Calculated properties

FeNiSb2Ti2 (R3m, no. 160), electrons as charge carriers by HSE06 + spin-orbit coupling → max. power factor/τ (T = 300 K) 35 ×10¹⁰ W/(m K² s), max. power factor/τ (T = 600 K) 53 ×10¹⁰ W/(m K² s), max. power factor/τ (T = 900 K) 55 ×10¹⁰ W/(m K² s)
C2LiN4Y (Pbcn, no. 60), holes by r2SCAN + spin-orbit coupling → max. power factor/τ (T = 600 K) 28 ×10¹⁰ W/(m K² s)
CsS2Sm (R-3m, no. 166), holes by HSE06 → max. power factor/τ (T = 300 K) 14 ×10¹⁰ W/(m K² s)
AlBr4Cu (P-42c, no. 112), holes by r2SCAN + spin-orbit coupling (remark: The holes are so heavy that they may hop rather than move in bands, which the calculation assumes) → max. power factor/τ (T = 300 K) 5.5 ×10¹⁰ W/(m K² s)
INbO2 (Pnma, no. 62), holes by r2SCAN + spin-orbit coupling (remark: The undoped crystal's own electrons and holes change the coefficient by 10 μV/K or more up to 10¹⁸ per cm³ at 900 K, and the second set's often at heavier doping and lower temperature too. Those values hang on the gap, and on giving electrons and holes the same relaxation time. r2SCAN usually makes a gap too narrow. HSE06 gives these bands a gap of 1.67 eV) → max. power factor/τ (T = 300 K) 12 ×10¹⁰ W/(m K² s), max. power factor/τ (T = 600 K) 28 ×10¹⁰ W/(m K² s), max. power factor/τ (T = 900 K) 43 ×10¹⁰ W/(m K² s)
6H-SeZn, holes by HSE06 + spin-orbit coupling → max. power factor/τ (T = 300 K) 5.5 ×10¹⁰ W/(m K² s), max. power factor/τ (T = 600 K) 13 ×10¹⁰ W/(m K² s), max. power factor/τ (T = 900 K) 26 ×10¹⁰ W/(m K² s)
Cu2O4Zn (I41/amd, no. 141), holes by HSE06 + spin-orbit coupling → max. power factor/τ (T = 300 K) 37 ×10¹⁰ W/(m K² s), max. power factor/τ (T = 600 K) 49 ×10¹⁰ W/(m K² s), max. power factor/τ (T = 900 K) 54 ×10¹⁰ W/(m K² s)
Nb2P4O15 (P21), holes by HSE06 + spin-orbit coupling (remark: The holes are so heavy that they may hop rather than move in bands, which the calculation assumes) → max. power factor/τ (T = 600 K) 1.9 ×10¹⁰ W/(m K² s), max. power factor/τ (T = 900 K) 2.5 ×10¹⁰ W/(m K² s)
Al3C3Sc (P63/mmc, no. 194), holes by HSE06 + spin-orbit coupling → maximum S²σ/τ at room temperature for abs(S) ≥ 100 μV/K 4.4 ×10¹⁰ W/(m K² s), maximum S²σ/τ at 600 K for abs(S) ≥ 100 μV/K 12 ×10¹⁰ W/(m K² s)
O8SnSr6 (Fm-3m, no. 225), holes by HSE06 + spin-orbit coupling → max. power factor/τ (T = 300 K) 24 ×10¹⁰ W/(m K² s), max. power factor/τ (T = 600 K) 34 ×10¹⁰ W/(m K² s), max. power factor/τ (T = 900 K) 39 ×10¹⁰ W/(m K² s)
C4H8Li2O8 (P-1, no. 2), holes by r2SCAN + spin-orbit coupling → max. power factor/τ (T = 900 K) 18 ×10¹⁰ W/(m K² s)
4H-Br2Cd, holes by r2SCAN + spin-orbit coupling → max. power factor/τ (T = 300 K) 22 ×10¹⁰ W/(m K² s), max. power factor/τ (T = 600 K) 33 ×10¹⁰ W/(m K² s), max. power factor/τ (T = 900 K) 38 ×10¹⁰ W/(m K² s)